DFT results

SevenNet-0 (machine-learned potential) run on TiHfPb₂O₆ (R3m) finished: formation energy = -2.5 eV per atom
MACE-MPA-0 (machine-learned potential) run on GeHf₂O₆ (C2) finished: formation energy = -3.0 eV per atom
DFT (PBEsol) run on TlSbI₄ (Cmmm) finished: formation energy = -0.6 eV per atom
MACE-MPA-0 (machine-learned potential) run on Ga3AlP2As2 (Amm2) finished: formation energy = -0.4 eV per atom
rSCAN run on aluminium antimonide (Pa3̄) (remark: doubtful: it includes the strain energy of another functional's geometry) finished: formation energy = -0.1 eV per atom; vs observed: AlSb (sphalerite, F-43m): formation enthalpy = -12.44 kcal/mol (298 K, extrapolated from 800 K with constant ΔCp, solid-electrolyte emf)
MACE-MPA-0 (machine-learned potential) run on cadmium pyroborate (P1̄) finished: formation energy = -2.0 eV per atom
DFT (PBEsol) run on GaInO3 (R3m) finished: formation energy = -1.5 eV per atom
MACE-MPA-0 (machine-learned potential) run on In₂ScLaO₆ (R32) finished: formation energy = -2.5 eV per atom